Computed values

[harmonic transition-state theory on r2SCAN+rVV10//rev-vdW-DF2] decomposition of surface-bound cyclo[C(CH(CH₃)₂)CH₂CH₂C(CH₃)CHCH] to adsorbed cyclo[C(CH(CH₃)₂)CHCH₂C(CH₃)CHCH] and adsorbed H over Ru(101̄1) (remark: the same calculation in rev-vdW-DF2 missed its lab check on barriers): log₁₀ of the forward rate constant k_f (s⁻¹) at 200 °C = 13.0, log₁₀ of the forward rate constant k_f (s⁻¹) at 300 °C = 13.1, log₁₀ of the forward rate constant k_f (s⁻¹) at 400 °C = 13.1, log10 k_b (s⁻¹ per site, unit coverages) at 300 °C = 6.0, log10 of the reaction probability per gas-surface collision at 300 °C = 0.0
[harmonic transition-state theory on rev-vdW-DF2] the reaction Ta(NH3)Br5* → Ta(HBr)(NH2)Br4* on N-terminated ε-TaN(10-11) (remark: this method missed its lab check on barriers; the path may rise further; only an estimate, as no saddle converged): log₁₀ of the forward rate constant k_f (s⁻¹) at 200 °C = 5.3, log₁₀ of the forward rate constant k_f (s⁻¹) at 300 °C = 6.7, log₁₀ of the forward rate constant k_f (s⁻¹) at 400 °C = 7.6
[harmonic transition-state theory on RPBE//rev-vdW-DF2] fragmentation of surface-bound Mo(NH₃)Cl₅ into surface-bound MoCl₅ and NH₃ on the (001) face of beta-Mo₂N terminated by molybdenum and nitrogen (remark: only an estimate, as no saddle converged): log₁₀ of the forward rate constant k_f (s⁻¹) at 200 °C = 6.1, log₁₀ of the forward rate constant k_f (s⁻¹) at 300 °C = 7.3, log₁₀ of the forward rate constant k_f (s⁻¹) at 400 °C = 8.2
[harmonic transition-state theory on RPBE//rev-vdW-DF2] CH₂CCH₂(ads) → CH₂CCH(ads) + H(ads) on Al-terminated RuAl(100): log₁₀ of the forward rate constant k_f (s⁻¹) at 200 °C = -0.8, log₁₀ of the forward rate constant k_f (s⁻¹) at 300 °C = 1.6, log₁₀ of the forward rate constant k_f (s⁻¹) at 400 °C = 3.3, log10 k_b (s⁻¹ per site, unit coverages) at 300 °C = 5.1, log10 of the reaction probability per gas-surface collision at 300 °C = -6.3